YScGaN3 (space group P3m1), +1.5% biaxial strain in the (0001) plane | GLLB-SC | directionally averaged hole effective mass (harmonic mean) 0.638 mₑ
Hg₂ZnTe₃ (space group C2), -0.5% uniaxial strain along [100] | DFT (PBE) (remark: doubtful) | directionally averaged hole effective mass (harmonic mean) 0.518 mₑ
BaAlGaO₃H₂ (space group P-62c) | AM05 | directionally averaged hole effective mass (harmonic mean) 1.141 mₑ
wurtzite AlN (space group P63mc), +1% uniaxial strain along [0001] | DFT (PBEsol) | directionally averaged hole effective mass (harmonic mean) 0.699 mₑ | energy difference ΔE with respect to the unstrained lattice 1.016 meV/atom | uniaxial normal stress (compression negative) 3.190 GPa